NiCu (C2/m); LDA (remark: doubtful: it includes the strain energy of another functional's geometry); formation energy: 0.06 eV atom⁻¹
PbCaHf2O6 (P4/mmm); SevenNet-l3i5 (machine-learned potential); formation energy: -2.90 eV atom⁻¹
ZnSnO2 (P4mm); PBE+D3(BJ); formation energy: -1.15 eV atom⁻¹
CrCoAs (P-62m); AM05 (remark: not the ground state; doubtful: it includes the strain energy of another functional's geometry); formation energy: -0.18 eV atom⁻¹
Pb2InVO6 (P4/mmm); rSCAN (remark: doubtful: it includes the strain energy of another functional's geometry); formation energy: -1.75 eV atom⁻¹
CaHfCu10 (P6/mmm); PET-OMat-S (machine-learned potential); formation energy: -0.06 eV atom⁻¹
ScInN2 (Cm); GGA-PBE (remark: doubtful: it includes the strain energy of another functional's geometry); formation energy: -0.75 eV atom⁻¹
YAlN2 (P3m1); LDA (remark: doubtful: it includes the strain energy of another functional's geometry); formation energy: -1.60 eV atom⁻¹